Simulation summary

| crystal | symmetry | method | result |
|---|---|---|---|
| LiLa2NpS6 | P21/c | r2SCAN shifted to the HSE06 gap | RI at 589 nm (vibration direction 18° from a) 2.85; real part of the refractive index at 589 nm with the electric field 18° off the b axis 2.91; n(589 nm) at 21° from c 3.09 |
| K2Au2ThTe4 | C2/m | r2SCAN+rVV10 shifted to the HSE06 gap | n(589 nm) at 15° from c 3.19; RI at 589 nm (vibration direction 35° from a) 3.51; refractive index at 589 nm for light polarized along b 3.94 |
| CuSnSeF | P4/nmm | r2SCAN shifted to the HSE06 gap | ordinary refractive index at 589 nm 4.82; index of refraction along c at a wavelength of 589 nm 3.30 |
| K2PbO3 | Cmc21 | r2SCAN shifted to the HSE06 gap | refractive index na at 589 nm 1.92; refractive index at 589 nm for light polarized along b 1.95; index of refraction along c at a wavelength of 589 nm 2.04 |